Simulation summary

When the reaction Al(CH3)2Cl* → Al(CH3)2* + Cl* on Al-terminated Ni2Al3(10-11) is calculated with rev-vdW-DF2 (remark: this method puts whole depositions too far uphill), the reaction energy (each species adsorbed separately) is -0.07 eV. When the reaction CH3CH2CH2C* → CH3CH2CHC* + H* on Rh(100) is calculated with optB88-vdW//rev-vdW-DF2 (remark: not checked against measurements), the reaction energy (each species adsorbed separately) is 0.05 eV. We ran RPBE//rev-vdW-DF2 on CH₂C(O)CHCO(a) → CH₂C(CH)O(a) + CO(a) on the platinum (111) surface (remark: not checked against measurements) and found that its reaction energy (each species adsorbed separately) is -0.73 eV. We ran rev-vdW-DF2 on CH₃OH* → CH₃* + OH* on Ir(111) precovered with 7.8 Cl atoms/nm² (surface cell area 1.03 nm²) (remark: not checked against measurements; the layer rearranges into a higher form than its reference, and a lower one may exist; the search may have missed a lower arrangement of the layer) and found that its reaction energy (each species adsorbed separately) is 0.64 eV. We ran r2SCAN+rVV10//rev-vdW-DF2 on the reaction AlH3I* → AlH2I* + H* on Al/Cu-terminated θ-CuAl2(101) (remark: this method puts whole depositions too far uphill) and found that its reaction energy (each species adsorbed separately) is -0.34 eV. When the elementary step SiCl₄* → SiCl₃* + Cl* on the Si termination of Mo₃Si(110) at 11.8 nm⁻² N precoverage (surface cell area 1.35 nm²) is calculated with rev-vdW-DF2 (remark: not checked against measurements; the surface itself rearranges; the layer rearranges into a lower form than its reference; the layer rearranges into a higher form than its reference, and a lower one may exist; the layer has a lower arrangement that the search missed; may include a further rebuilding of the surface), the reaction energy (each species adsorbed separately) is -1.79 eV. We ran rev-vdW-DF2//r2SCAN+rVV10 on the reaction Ga(CH3)2* + H* → GaCH3* + CH4(g) (elimination from an adsorbed fragment; the group's CH3 leaves with the other site's H) at two bonded surface atoms (Ge-Ga(CH3)2 and Ge-H) on otherwise H-covered Ge(110) (1.36 nm² cell) (remark: not checked against measurements) and found that its reaction energy (to the separated products) is 0.20 eV, its reaction energy (to the adsorbed products, before desorption) is 0.09 eV and its desorption energy of the gaseous product is 0.12 eV. When the reaction OH* + tBuOH → OtBu* + H2O (surface group's replacement) on hydroxylated bixbyite In2O3(111), with 3.4 bridging OH per nm² (1.78 nm² cell) is calculated with r2SCAN+rVV10 (remark: not checked against measurements; the product isn't quite the equation's), the reaction energy (from the separated reactants to the separated products) is -0.34 eV, the reaction energy (from the separated reactants to the adsorbed products, before desorption) is -1.05 eV and the desorption energy of the gaseous product is 0.71 eV. When the reaction AsH* → As* + H* (decomposition of an adsorbed fragment; the group's H moves to a surface Ge atom that is bonded to its site) bridging neighbouring atoms of two dimers in one row (Ge and Ge) on otherwise clean Si(001)-2×1, with its top layer of Ge (2.36 nm² cell) is calculated with rev-vdW-DF2//r2SCAN+rVV10 (remark: not checked against measurements), the reaction energy is 0.35 eV and the reaction energy (to the product, at the best site found) is -0.62 eV. We ran rev-vdW-DF2 on the loss of one H atom from adsorbed HCOOH to the Mo(110) surface, leaving HCOO* and H*, at a PF₃ precoverage of 3.6 per nm² (surface cell area 1.12 nm²) (remark: not checked against measurements) and found that its reaction energy (each species adsorbed separately) is -1.10 eV. When the etch step (*O)2SiF2 + HF(g) + H2O(g) → (*O)SiF3 + *OH + H2O(g) (HF breaking the Si-O back bond, with H2O as the proton's relay) on α-quartz SiO₂(0001) slab terminated with 9.7 fluorine atoms per nm² (1.44 nm² surface cell) is calculated with r2SCAN+rVV10 (remark: not checked against measurements; a state may be no true minimum), the reaction energy (from the separated reactants to the separated products) is -0.06 eV. We ran optB88-vdW//rev-vdW-DF2 on the fragmentation of surface-bound Si₃H₈ into surface-bound SiH₃SiH₂ and SiH₃ on silicon-terminated NbSi₂(101̄2) with 13.7 predeposited silicon atoms per square nanometer (surface cell area 1.53 nm²) (remark: not checked against measurements; the layer has a lower arrangement that the search missed) and found that its reaction energy (each species adsorbed separately) is -1.11 eV. When the ligand transfer F* + TiCl4 → Cl* + TiFCl3, which hands Cl to a top Hf atom (originally bonded to 5 F and 3 O; already with 2 Cl in place of as many F; already 2.8 Å from its original site) on fluorinated m-HfO₂(1̄11) with 18.3 F/nm² (1.31 nm² surface cell) is calculated with ωB97M-V//r2SCAN+rVV10 (remark: not checked against measurements; the starting surface has a lower form; the surface is metastable, as it has a lower form), the reaction energy (from the separated reactants to the separated products) is 0.14 eV, the reaction energy (from the separated reactants to the adsorbed products, before desorption) is 0.30 eV and the reaction energy (from the separated reactants to the separated products, in the surface's lowest form found) is -0.08 eV. We ran RPBE//rev-vdW-DF2 on the reaction AlH2(Cp)* → AlH(Cp)* + H* on Al-terminated D023-ZrAl3(110) (remark: this method puts whole depositions too far uphill) and found that its reaction energy (each species adsorbed separately) is 0.17 eV. We ran rev-vdW-DF2//r2SCAN+rVV10 on the ligand transfer F* + AlH(CH3)2 → H* + AlF(CH3)2, which hands H to a top Zr atom (originally bonded to 5 F and 3 O) on fluorinated m-ZrO₂(1̄11) with 18.0 F/nm² (1.33 nm² surface cell) (remark: not checked against measurements; the product has a lower form; the starting site has a lower form; the surface is metastable, as it has a lower form) and found that its reaction energy (from the separated reactants to the separated products) is 0.55 eV and its desorption energy of the gaseous product is 1.57 eV. When the etch step (*N)2(*NH)SiF + HF(g) + HF(g) → (*N)(*NH)SiF2 + *NH + HF(g) (HF breaking the Si-N back bond (to *N), with a second HF as the proton's relay) on NH₂/NH-terminated a-Si₃N₄ (4.3 NH₂ nm⁻², 4.3 NH nm⁻²) (at the silicon atom that originally has one 1.61 Å Si-F bond and 1.70, 1.78 and 1.82 Å Si-N bonds, losing the 1.78 Å bond, 1.16 nm² per cell) is calculated with HSE06-D3(BJ)//r2SCAN+rVV10 (remark: not checked against measurements; its edge-sharing tetrahedra may be unusually reactive; one patch of a glass that a learned potential made; one site of one small amorphous model; the surface is metastable, as it has a lower form), the reaction energy (from the separated reactants to the separated products) is -1.33 eV and the reaction energy (from the separated reactants to the adsorbed products, before desorption) is -1.83 eV. We ran RPBE//rev-vdW-DF2 on the transfer of one hydrogen atom from Si₃H₈* to the surface, leaving SiH₃SiH₂SiH₂*, on NiSi(111) (Ni/Si-terminated, 1.7 preadsorbed CH₂CHCH₂/nm²) (surface cell area 1.16 nm²) (remark: not checked against measurements) and found that its reaction energy (each species adsorbed separately) is -1.12 eV. When SiIOH* → SiOH* + I* on the Mo/Si-terminated (110) surface of tetragonal MoSi₂ is calculated with optB88-vdW//rev-vdW-DF2 (remark: not checked against measurements), the reaction energy (each species adsorbed separately) is -0.20 eV. When Al(C₂H₅)Cl₂(ads) → AlCl₂(ads) + C₂H₅(ads) on η2-phase CuAl(001), Al/Cu-terminated, Miller indices referred to axes b < c < a is calculated with r2SCAN+rVV10//rev-vdW-DF2 (remark: this method puts whole depositions too far uphill), the reaction energy (each species adsorbed separately) is 0.35 eV. We ran r2SCAN+rVV10//rev-vdW-DF2 on AlH(CH₃)₂* → Al(CH₃)₂* + H* on Cl-precovered Al/Ir-terminated IrAl(110) (7.8 Cl/nm²) (surface cell area 1.02 nm²) (remark: this method puts whole depositions too far uphill; an adsorbed state may be short-lived; it may split as it lands) and found that its reaction energy (each species adsorbed separately) is -0.82 eV. When the reaction Co(tmeda)Cl2* + AlH3* → Co(tmeda)Cl* + AlH3Cl* on Co(0001) (tmeda: tetramethylethylenediamine) is calculated with optB88-vdW//rev-vdW-DF2 (remark: this method puts whole depositions too far uphill; a bond is so stretched that an adsorbate may be little more than its pieces; a pose with a barely broken bond is lower), the reaction energy (each species adsorbed separately) is -0.83 eV. We ran r2SCAN+rVV10//rev-vdW-DF2 on the fragmentation of surface-bound SiH₃N(C(CH₃)(NCH(CH₃)₂))(CH(CH₃)₂) into the adsorbates N,N'-diisopropylacetamidinate and SiH₃ on the cobalt/silicon-terminated (110) face of CoSi₂ (iPr-amd: N,N'-diisopropylacetamidinate) (remark: not checked against measurements; a lower, chelated state may have been missed) and found that its reaction energy (each species adsorbed separately) is -1.87 eV. We ran rev-vdW-DF2 on bond cleavage in CH₃CH₂I* to yield CH₂CH₂I* and H* on Ru(0001) with an acetylacetonate adlayer of 2.5 ligands nm⁻² (1.59 nm² cell, acac: acetylacetonate) (remark: not checked against measurements; an adsorbed state may be short-lived) and found that its reaction energy (each species adsorbed separately) is 1.11 eV. We ran RPBE//rev-vdW-DF2 on the reaction Al(dmap)I2* → Al(dmap)I* + I* on Al-terminated NiAl(100) (dmap: 1-dimethylamino-2-propoxide) (remark: this method puts whole depositions too far uphill) and found that its reaction energy (each species adsorbed separately) is -0.48 eV. When the reaction Ti(N(CH3)2)Cp(NH)* + H* → TiCp(NH)* + HN(CH3)2* on N/Ti-terminated TiN(100) is calculated with RPBE//rev-vdW-DF2 (remark: this method puts whole depositions too far uphill), the reaction energy (each species adsorbed separately) is 0.25 eV. When the reaction SiCl2F2* → SiCl2F* + F* on Si-terminated ZrSi2(021) (axes c < a < b) is calculated with optB88-vdW//rev-vdW-DF2 (remark: not checked against measurements), the reaction energy (each species adsorbed separately) is -0.90 eV. We ran HSE06-D3(BJ)//r2SCAN+rVV10 on the etch step (*Si)2(*SiCl)CCl + Cl(g) → (*Si)(*SiCl)CCl2 + *Si• (Cl• breaking the C-Si back bond, from the C side; C in place of the reacting Si atom) on Si(100)-(2×1):Cl with one Cl on each dimer atom (1.18 nm² surface cell) (remark: not checked against measurements; other bonds change too; without the halogen atom's spin-orbit coupling) and found that its reaction energy (from the separated reactants to the product) is -1.32 eV.